harmonic transition-state theory on optB88-vdW//rev-vdW-DF2 run on elementary step SiH₃OH* + * → SiH₂OH* + H* on Mo(111) (remark: the same calculation in rev-vdW-DF2 missed its lab check on barriers; it probably has a faster way to split) finished: log10 of the forward rate constant in s⁻¹ at 200 °C = 12.9, log10 of the forward rate constant in s⁻¹ at 300 °C = 12.9, log10 of the forward rate constant in s⁻¹ at 400 °C = 12.9, log10 of the backward rate constant in site⁻¹ s⁻¹ at 300 °C and unit coverages = 1.9, reactive sticking coefficient at 300 °C (log10) = 0.0
harmonic transition-state theory on r2SCAN+rVV10//rev-vdW-DF2 run on *CH₃CH₂CH₂CH₂ → *CH₃CH₂CH₂CH + *H on NbSi₂(101̄2) (Si-terminated) (remark: the same calculation in rev-vdW-DF2 missed its lab check on barriers; the barrier may be too low, as DFT didn't follow the whole path) finished: log10 of the forward rate constant in s⁻¹ at 200 °C = 4.4, log10 of the forward rate constant in s⁻¹ at 300 °C = 6.0, log10 of the forward rate constant in s⁻¹ at 400 °C = 7.0, log10 of the backward rate constant in site⁻¹ s⁻¹ at 300 °C and unit coverages = 5.9
harmonic transition-state theory on optB88-vdW//rev-vdW-DF2 run on the reaction CH3C(N)NC(CH2)CHO* + O* → CH3C(N)NC(CH2)CO* + OH* on Cu(111) (remark: the same calculation in rev-vdW-DF2 missed its lab check on barriers) finished: 200 °C forward rate constant per site at unit coverages, log10(k/s⁻¹) = 4.5, 300 °C forward rate constant per site at unit coverages, log10(k/s⁻¹) = 6.0, 400 °C forward rate constant per site at unit coverages, log10(k/s⁻¹) = 7.1, log10 of the backward rate constant in site⁻¹ s⁻¹ at 300 °C and unit coverages = 4.9
harmonic transition-state theory on optB88-vdW//rev-vdW-DF2 run on Ti(NH₃)I* → Ti(NH₃)* + I* on N/Ti-terminated TiN(100) (remark: the same calculation in rev-vdW-DF2 missed its lab check on barriers) finished: log10 of the forward rate constant in s⁻¹ at 200 °C = 2.4, log10 of the forward rate constant in s⁻¹ at 300 °C = 4.4, log10 of the forward rate constant in s⁻¹ at 400 °C = 5.8
harmonic transition-state theory on RPBE//rev-vdW-DF2 run on splitting of chemisorbed SiHCl into adsorbed SiCl and a hydrogen adatom on Si-terminated C54-type TiSi₂(111) finished: log10 of the forward rate constant in s⁻¹ at 200 °C = 5.9, log10 of the forward rate constant in s⁻¹ at 300 °C = 7.1, log10 of the forward rate constant in s⁻¹ at 400 °C = 8.0, log10 of the backward rate constant in site⁻¹ s⁻¹ at 300 °C and unit coverages = 9.3
harmonic transition-state theory on rev-vdW-DF2 run on elementary step CHNC(CH₃)NC* + * → CNC(CH₃)NC* + H* on Rh(111) (remark: this method missed its lab check on barriers; no saddle, as the path falls straight to the products) finished: log10 of the forward rate constant in s⁻¹ at 200 °C = 5.3, log10 of the forward rate constant in s⁻¹ at 300 °C = 6.8, log10 of the forward rate constant in s⁻¹ at 400 °C = 7.8, log10 of the backward rate constant in site⁻¹ s⁻¹ at 300 °C and unit coverages = 2.2
harmonic transition-state theory on rev-vdW-DF2 run on Br loss from SiBrCl* to give SiCl* and Br* on the Si-terminated (101̄1) facet of hexagonal-phase MoSi₂ (remark: this method missed its lab check on barriers; the surface itself rearranges) finished: log10 of the forward rate constant in s⁻¹ at 200 °C = 9.1, log10 of the forward rate constant in s⁻¹ at 300 °C = 9.8, log10 of the forward rate constant in s⁻¹ at 400 °C = 10.2, log10 of the backward rate constant in site⁻¹ s⁻¹ at 300 °C and unit coverages = 5.1
harmonic transition-state theory on RPBE//rev-vdW-DF2 run on cleavage of one Al–Cl bond of Al(acac)Cl₂* to yield Al(acac)Cl* and Cl* on the Al/Sc-terminated (111) surface of Al₃Sc, acac: acetylacetonate finished: log10 of the forward rate constant in s⁻¹ at 200 °C = 9.2, log10 of the forward rate constant in s⁻¹ at 300 °C = 9.8, log10 of the forward rate constant in s⁻¹ at 400 °C = 10.3, log10 of the backward rate constant in site⁻¹ s⁻¹ at 300 °C and unit coverages = 7.4, reactive sticking coefficient at 300 °C (log10) = -10.3
harmonic transition-state theory on rev-vdW-DF2 run on Ru(PF₃)₃* fragmentation step giving Ru(PF₃)₂* + PF₃* on an Ru(0001) slab (remark: this method missed its lab check on barriers; an earlier saddle may be higher) finished: log10 of the forward rate constant in s⁻¹ at 200 °C = 8.2, log10 of the forward rate constant in s⁻¹ at 300 °C = 8.9, log10 of the forward rate constant in s⁻¹ at 400 °C = 9.5, log10 of the backward rate constant in site⁻¹ s⁻¹ at 300 °C and unit coverages = 7.4
harmonic transition-state theory on RPBE//rev-vdW-DF2 run on reaction Ni(CH3C(O)CHC(CH2)O)(acac)* → Ni(acac)* + CH3C(O)CHC(CH2)O* on Si-terminated NiSi2(111), acac: acetylacetonate (remark: the barrier may be too low, as DFT didn't follow the whole path; the barrier may be far too high, as the path may not begin at the reactant's lowest pose) finished: log10 of the forward rate constant in s⁻¹ at 200 °C = 9.9, log10 of the forward rate constant in s⁻¹ at 300 °C = 10.6, log10 of the forward rate constant in s⁻¹ at 400 °C = 11.1, log10 of the backward rate constant in site⁻¹ s⁻¹ at 300 °C and unit coverages = 2.8
harmonic transition-state theory on optB88-vdW//rev-vdW-DF2 run on CH₂NCH₂* → CH₂N* + CH₂* on Si-terminated tetragonal WSi₂(112) (remark: the same calculation in rev-vdW-DF2 missed its lab check on barriers; the surface itself rearranges) finished: log10 of the forward rate constant in s⁻¹ at 200 °C = -4.4, log10 of the forward rate constant in s⁻¹ at 300 °C = -1.3, log10 of the forward rate constant in s⁻¹ at 400 °C = 0.9, log10 of the backward rate constant in site⁻¹ s⁻¹ at 300 °C and unit coverages = -2.2
harmonic transition-state theory on optB88-vdW//rev-vdW-DF2 run on CCCCC* → CCC* + C2* on Al/Co-terminated CoAl(110) (remark: the same calculation in rev-vdW-DF2 missed its lab check on barriers) finished: log10 of the forward rate constant in s⁻¹ at 200 °C = -1.9, log10 of the forward rate constant in s⁻¹ at 300 °C = 0.7, log10 of the forward rate constant in s⁻¹ at 400 °C = 2.6
harmonic transition-state theory on optB88-vdW//rev-vdW-DF2 run on *CH₃CCH → *CH₃CC + *H on RuAl(100) (Al-terminated) (remark: the same calculation in rev-vdW-DF2 missed its lab check on barriers; the program warned about an electronic state) finished: log10 of the forward rate constant in s⁻¹ at 200 °C = 3.2, log10 of the forward rate constant in s⁻¹ at 300 °C = 5.0, log10 of the forward rate constant in s⁻¹ at 400 °C = 6.2
harmonic transition-state theory on rev-vdW-DF2 run on the reaction MoF5* + Si* → MoF4* + SiF* on Si-terminated Mo3Si(110) (remark: this method missed its lab check on barriers; the path may rise further; only an estimate, as no saddle converged) finished: 200 °C forward rate constant per site at unit coverages, log10(k/s⁻¹) = 3.9, 300 °C forward rate constant per site at unit coverages, log10(k/s⁻¹) = 5.4, 400 °C forward rate constant per site at unit coverages, log10(k/s⁻¹) = 6.5
harmonic transition-state theory on optB88-vdW//rev-vdW-DF2 run on reaction AlH(acac)* → Al(acac)* + H* on Ir(111), acac: acetylacetonate (remark: the same calculation in rev-vdW-DF2 missed its lab check on barriers; a stray imaginary mode, so a lower structure may lie near; no saddle was found on the path) finished: log10 of the forward rate constant in s⁻¹ at 200 °C = 12.4, log10 of the forward rate constant in s⁻¹ at 300 °C = 12.8, log10 of the forward rate constant in s⁻¹ at 400 °C = 12.9, log10 of the backward rate constant in site⁻¹ s⁻¹ at 300 °C and unit coverages = 13.1
harmonic transition-state theory on rev-vdW-DF2 run on the reaction SiCl3N(C(CH3)(NCH3))(CH3)* → SiCl2N(C(CH3)(NCH3))(CH3)* + Cl* on Co/Si-terminated CoSi(100) (remark: this method missed its lab check on barriers; a lower, chelated state may have been missed; DFT didn't follow the whole path) finished: log10 of the forward rate constant in s⁻¹ at 200 °C = 10.2, log10 of the forward rate constant in s⁻¹ at 300 °C = 10.5, log10 of the forward rate constant in s⁻¹ at 400 °C = 10.8
harmonic transition-state theory on r2SCAN+rVV10//rev-vdW-DF2 run on elementary step AlH₂(N(CH₃)₂)* → AlH(N(CH₃)₂)* + H* over the Al-terminated Al₃Ti(110) slab (remark: the same calculation in rev-vdW-DF2 missed its lab check on barriers) finished: log10 of the forward rate constant in s⁻¹ at 200 °C = 9.3, log10 of the forward rate constant in s⁻¹ at 300 °C = 10.0, log10 of the forward rate constant in s⁻¹ at 400 °C = 10.6, log10 of the backward rate constant in site⁻¹ s⁻¹ at 300 °C and unit coverages = 10.1, reactive sticking coefficient at 300 °C (log10) = 0.0
harmonic transition-state theory on RPBE//rev-vdW-DF2 run on the reaction CH3N* → CH3* + N* on Si/Ti-terminated Ti5Si3(0001) (remark: the program warned about an electronic state) finished: log10 of the forward rate constant in s⁻¹ at 200 °C = -0.2, log10 of the forward rate constant in s⁻¹ at 300 °C = 2.3, log10 of the forward rate constant in s⁻¹ at 400 °C = 4.1
harmonic transition-state theory on optB88-vdW//rev-vdW-DF2 run on CH₃NCH* → CH₂NCH* + H* on Al/Ir-terminated IrAl(110) (remark: the same calculation in rev-vdW-DF2 missed its lab check on barriers) finished: log10 of the forward rate constant in s⁻¹ at 200 °C = 2.5, log10 of the forward rate constant in s⁻¹ at 300 °C = 4.2, log10 of the forward rate constant in s⁻¹ at 400 °C = 5.4, log10 of the backward rate constant in site⁻¹ s⁻¹ at 300 °C and unit coverages = 6.2
harmonic transition-state theory on rev-vdW-DF2 run on *CH₂N → *CH₂ + *N on CoSi₂(111) (Si-terminated) (remark: this method missed its lab check on barriers) finished: log10 of the forward rate constant in s⁻¹ at 200 °C = -6.6, log10 of the forward rate constant in s⁻¹ at 300 °C = -3.3, log10 of the forward rate constant in s⁻¹ at 400 °C = -0.9
harmonic transition-state theory on r2SCAN+rVV10//rev-vdW-DF2 run on the reaction CH3CH2CH2CH* → CH3CH2CH2C* + H* on Sc/Si-terminated ScSi(010) (axes c < a < b) (remark: the same calculation in rev-vdW-DF2 missed its lab check on barriers; the program warned about an electronic state) finished: log10 of the forward rate constant in s⁻¹ at 200 °C = 4.2, log10 of the forward rate constant in s⁻¹ at 300 °C = 5.8, log10 of the forward rate constant in s⁻¹ at 400 °C = 6.8, log10 of the backward rate constant in site⁻¹ s⁻¹ at 300 °C and unit coverages = 3.4
harmonic transition-state theory on optB88-vdW//rev-vdW-DF2 run on CH₃NCH* fragmentation step giving CH₃N* + CH* on an W(110) slab (remark: the same calculation in rev-vdW-DF2 missed its lab check on barriers) finished: log10 of the forward rate constant in s⁻¹ at 200 °C = 7.8, log10 of the forward rate constant in s⁻¹ at 300 °C = 8.7, log10 of the forward rate constant in s⁻¹ at 400 °C = 9.4, log10 of the backward rate constant in site⁻¹ s⁻¹ at 300 °C and unit coverages = -3.5
harmonic transition-state theory on rev-vdW-DF2 run on the reaction CH3CH* + O* → CH3C* + OH* on Co(0001) (remark: this method missed its lab check on barriers) finished: 200 °C forward rate constant per site at unit coverages, log10(k/s⁻¹) = 2.9, 300 °C forward rate constant per site at unit coverages, log10(k/s⁻¹) = 4.8, 400 °C forward rate constant per site at unit coverages, log10(k/s⁻¹) = 6.1, log10 of the backward rate constant in site⁻¹ s⁻¹ at 300 °C and unit coverages = 1.9
harmonic transition-state theory on optB88-vdW//rev-vdW-DF2 run on NiSi(111), Ni/Si-terminated: cyclo[CH(SiH₃)CHCHCHCH]* → cyclo[CH(SiH₂)CHCHCHCH]* + H* (remark: the same calculation in rev-vdW-DF2 missed its lab check on barriers; no saddle, as the path falls straight to the products) finished: log10 of the forward rate constant in s⁻¹ at 200 °C = 8.6, log10 of the forward rate constant in s⁻¹ at 300 °C = 9.3, log10 of the forward rate constant in s⁻¹ at 400 °C = 9.9, log10 of the backward rate constant in site⁻¹ s⁻¹ at 300 °C and unit coverages = 2.7, reactive sticking coefficient at 300 °C (log10) = 0.0